DFT results

Zr2NbIr intermetallic in P4/mmm, tetragonal | r²SCAN | colour CIELAB (L*): 82 | colour CIELAB (a*): 0.00 | colour CIELAB (b*): 4 | colour CIELAB (C*): 4
LaMg2Ni2 intermetallic in C2/m, monoclinic | r²SCAN | colour CIELAB (L*): 80 | colour CIELAB (a*): 1 | colour CIELAB (b*): 3 | colour CIELAB (C*): 3
In2SnBi intermetallic in P4mm, tetragonal | r2SCAN+rVV10 | colour CIELAB (L*): 94 | colour CIELAB (a*): -1 | colour CIELAB (b*): -1 | colour CIELAB (C*): 1
LaZn2Sn2 in I4/mmm | r²SCAN | colour CIELAB (L*): 80 | colour CIELAB (a*): -1 | colour CIELAB (b*): -2 | colour CIELAB (C*): 2